Computed values

crystal; space group; system; theory; remark; defect formation energy [eV]
Ta2O5; Pbam, No. 55; neutral O vacancy (site 2 of 3), 28-atom supercell, O-rich conditions; MACE-MPA-0 (machine-learned potential); doubtful: it relaxed to a cell whose proportions differ from the given one's by over 8%; 5.2
Li2Sb2Se3S; P1, No. 1; neutral N interstitial defect, 32-atom supercell, elemental reference states; RPBE; doubtful: it includes the strain energy of another functional's geometry; 2.5
PtPdSi2; Pmn2_1, No. 31; neutral Si vacancy (site 2 of 2), biaxial ε_∥ = +1.6%, (001) plane in the ordered lattice's basis, cell size 32 atoms, μ_i at pure-element values; DFT (PBE); doubtful: it includes the strain energy of another functional's geometry; 0.8
AuCu3-type LuPd3; -; neutral antisite Pd on the Lu sublattice, 32-atom supercell, Pd-rich conditions; DFT (PBE); doubtful: it includes the strain energy of another functional's geometry; 0.2
Si4GeC3; P-43m, No. 215; neutral interstitial Ge, 32-atom supercell, elemental reference states; LAK; doubtful: it includes the strain energy of another functional's geometry; 4.0
TiTaAl4; Amm2; neutral Al vacancy (site 2 of 4), 36-atom cell, from the pure elements; DFT (PBE); -; 1.6
γ-Co2SiO4; -; neutral Co vacancy, 28-atom supercell, elemental reference states; vdW-DF-C09; doubtful: it includes the strain energy of another functional's geometry; 1.3
AlBN2; R3m, No. 160; neutral antisite Al on the B sublattice, 28-atom supercell, elemental reference states; DFT (LDA); doubtful: it includes the strain energy of another functional's geometry; -1.5